Computed values

ZnGa4Al5 [Pmmm, orthorhombic]; r2SCAN; reflectance at a wavelength of 450 nm: 93 %; reflectance at a wavelength of 550 nm: 93 %; reflectance at a wavelength of 633 nm: 92 %; reflectance at a wavelength of 650 nm: 92 %
Ir3ZnAl2 [P4/mmm, tetragonal]; r2SCAN; reflectance at a wavelength of 450 nm: 42 %; reflectance at a wavelength of 550 nm: 44 %; reflectance at a wavelength of 633 nm: 44 %; reflectance at a wavelength of 650 nm: 44 %
Pd5Cu2Sn [I4/mmm, tetragonal]; r2SCAN; reflectance at a wavelength of 450 nm: 51 %; reflectance at a wavelength of 550 nm: 59 %; reflectance at a wavelength of 633 nm: 62 %; reflectance at a wavelength of 650 nm: 63 %
GdTl3 [Pm-3m, cubic]; r2SCAN; reflectance at a wavelength of 450 nm: 62 %; reflectance at a wavelength of 550 nm: 72 %; reflectance at a wavelength of 633 nm: 73 %; reflectance at a wavelength of 650 nm: 73 %